First-principles data

Cs2WCl4F2 (space group C2/m) / HSE06 / maximum absolute local magnetic moment on W (atomic-sphere integration) 0.85 Bohr magnetons
Rb2CrCl4F2 (space group Fmmm) / HSE06 / maximum absolute local magnetic moment on Cr (atomic-sphere integration) 1.67 Bohr magnetons
Rb2CuNiO4 (space group Fdd2) / HSE06 / maximum absolute local magnetic moment on Ni (atomic-sphere integration) 0.84 Bohr magnetons
Cs4NaCr3Br12 (space group Im-3m) / HSE06 / maximum absolute local magnetic moment on Cr (atomic-sphere integration) 3.39 Bohr magnetons
Ba4GaIr2O10 (space group Cmc2_1) / HSE06 / maximum absolute local magnetic moment on Ir (atomic-sphere integration) 0.58 Bohr magnetons / maximum absolute local magnetic moment on O (atomic-sphere integration) 0.13 Bohr magnetons
Ta4WSe10 (space group Cm) / HSE06 / maximum absolute local magnetic moment on Ta (atomic-sphere integration) 0.46 Bohr magnetons
Ba3MgW2O9 (space group C2) / HSE06 / maximum absolute local magnetic moment on W (atomic-sphere integration) 0.36 Bohr magnetons
TlGeIrO6 (space group P-31c) / HSE06 / maximum absolute local magnetic moment on Ir (atomic-sphere integration) 0.83 Bohr magnetons / maximum absolute local magnetic moment on O (atomic-sphere integration) 0.13 Bohr magnetons